Simulation summary

low-density a-InGaZnO4 model with ρ = 4.75 g·cm⁻³, In atom (with a share of the trapped electrons; neighbours O at 2.27, 2.27, 2.29 and 2.40 Å; nearest metal Zn at 2.68 Å; 1.6 Å from the defect) at an O vacancy (charge 0; the missing O was bonded to 1 In and 3 Zn; nearest metals Zn at 1.6 Å, In at 1.6 Å, Zn at 2.3 Å, Zn at 3.0 Å and Zn at 3.1 Å) by r²SCAN (remark: not checked against measurements; a learned potential made the glass; includes a lasting rearrangement of the glass; with the core hole its sign may differ) → In 1s BE shift (initial state only) vs. mean In BE of the defect-free film 0.44 eV, initial-state In 1s core-level binding energy shift relative to the same atom in the defect-free structure 0.15 eV